{"formula": "Sn5Se4Te", "sg": "Immm", "xc": "PBEsol", "bulk elastic modulus [GPa]": 54}